According to PBEsol, HfSn₃S₈ (R-3m, No. 166) has a hole mass (harmonic mean over directions) of 0.880 m_e.
According to LDA, Al₃PSb₂ (Imm2, No. 44) has a hole mass (harmonic mean over directions) of 0.285 m_e.
At the PBE level, ordered Ba₀.₅Sr₀.₅F₂ (P4/mmm, No. 123) (periodic 1/1 multilayer) (remark: doubtful) shows a hole mass (harmonic mean over directions) of 3.231 m_e.
According to r2SCAN+rVV10, MoSTe (R3m) has a hole mass (harmonic mean over directions) of 0.947 m_e, a shear modulus (Hill average) of 33.20 GPa, a Young's modulus (Hill average) of 81.85 GPa, an elastic constant C11 of 174.8 GPa, an elastic constant C12 of 43.34 GPa and an elastic constant C13 of 16.39 GPa.